First-principles data

At the optB88-vdW//r2SCAN+rVV10 level, the reaction [C2H3O2]* + HfCp(OMe)3 → OMe* + [C2H3O2]Hf(C5H5)(OMe)2* (HfCp(OMe)3 = (cyclopentadienyl)trimethoxohafnium) at a full inhibitor layer of acetic acid (bound by AcOH → C2H3O2* + ½ H2; 7.6 per nm²), less one molecule per cell, on Ru(0001) (clean surface) (surface cell area 1.57 nm²) (remark: not checked against measurements) shows a reaction energy (from the separated reactants to the adsorbed products) of -0.17 eV. At the rev-vdW-DF2 level, CH3N(CH2)CH3* → N(CH3)2* + CH2* on Al-terminated Al3Ta(110) (remark: not checked against measurements) shows a reaction energy (each species adsorbed separately) of -0.35 eV. According to optB88-vdW//rev-vdW-DF2, the reaction Ti(CH3CH(CH3)O)4* → Ti(CH3CH(CH3)O)3* + CH3CH(CH3)O* on Al-terminated Al3Ti(110) (remark: this method puts whole depositions too far uphill) has a reaction energy (each species adsorbed separately) of 0.25 eV. According to r2SCAN+rVV10, the reaction N-H* + Ru(EtCp)(dmpd) → N-Ru(dmpd)* + EtCpH (Ru(EtCp)(dmpd) = (2,4-dimethylpentadienyl)(ethylcyclopentadienyl)ruthenium) at a full inhibitor layer of acetylacetone (enol) (bound by Hacac + NH2* → C5H7O2* + NH3; 3.4 per nm²), less one molecule per cell, on amorphous Si3N4 with 4.3 NH2 and 4.3 NH per nm² (1.16 nm² cell) (remark: not checked against measurements; its edge-sharing tetrahedra may be unusually reactive; one patch of a glass that a learned potential made; the slab has a lower form) has a reaction energy (from the separated reactants to the separated products) of 2.42 eV. At the optB88-vdW//rev-vdW-DF2 level, the reaction C2H4* → 2 CH2* on Al-terminated γ-TiAl(110) (remark: not checked against measurements) shows a reaction energy (each species adsorbed separately) of -1.07 eV. According to r2SCAN+rVV10, the reaction TiCl4 → TiCl3* + Cl* on Co(0001) (clean surface) (surface cell area 0.84 nm²) (remark: not checked against measurements) has a reaction energy (from the separated reactants to the adsorbed products) of -2.71 eV. According to optB88-vdW//rev-vdW-DF2, the reaction SiBr2* → SiBr* + Br* on Si-terminated C54-TiSi2(111) (remark: not checked against measurements) has a reaction energy (each species adsorbed separately) of 0.09 eV. At the rev-vdW-DF2 level, the reaction CHOH* → CH* + OH* on Mo(321) (remark: not checked against measurements) shows a reaction energy (each species adsorbed separately) of -2.31 eV. At the RPBE//rev-vdW-DF2 level, the surface reaction CHCHCHCHCHC(ads) + O(ads) → CCHCHCHCHC(ads) + OH(ads) on Rh(111) (remark: not checked against measurements) shows a reaction energy (each species adsorbed separately) of 0.09 eV. At the r2SCAN+rVV10 level, the reaction Ga(CH3)3(g) → Ga(CH3)2* + CH3* (dissociative adsorption; Ga(CH3)2 goes to the N atom and CH3 to the Al atom) at two bonded surface atoms (bare Al and bare N) on clean GaN (10-10) (1.32 nm² supercell) (remark: not checked against measurements) shows a reaction energy (from the separated reactants to the product) of -2.54 eV. According to rev-vdW-DF2//r2SCAN+rVV10, the reaction O-H* + MoCl5 → O-MoCl4* + HCl at a full inhibitor layer of phenylphosphonic acid (bound by PhPO3H2 + OH* → PC6H6O3* + H2O; 3.4 per nm²), less one molecule per cell, on amorphous SiO2 surface bearing 4.1 OH groups per nm² (surface cell area 1.45 nm²) (remark: not checked against measurements; one patch of a glass that a learned potential made; the slab has a lower form) has a reaction energy (from the separated reactants to the separated products) of 0.34 eV. According to r2SCAN+rVV10//rev-vdW-DF2, the reaction C2H4* → 2 CH2* on Al/Ni-terminated NiAl(110) (remark: not checked against measurements) has a reaction energy (each species adsorbed separately) of 0.96 eV.